Calculated properties

Compound & Symmetry & Case & Theory & Result \\
\hline
SrTa$_4$O$_{11}$ & P6$_3$22 & tantalum-site molybdenum (site 2 of 2), 1 in 8 & DFT-HSE06 & calculated widest gap near the Fermi level 2.420 eV; calculated gap between filled and empty levels 2.420 eV; net spin moment of the cell 1 μB \\
Mg$_2$LaZn$_2$ & - & (100)-cut slab, about 9 Å thick (on the ordered crystal's own axes) & DFT-HSE06 & density of states within about 0.2 eV of the Fermi level 0.616 states/eV per atom \\
Y$_6$Te$_3$Se$_2$ & C2/m & selenium-site phosphorus, 1 in 6 & PET-OMat-S (machine-learned potential) & substitution energy 0.01 eV \\
MgZr2Au3 & P4/mmm & (101) surface, 11.9 Å film & DFT-PBEsol & work function 4.03 eV \\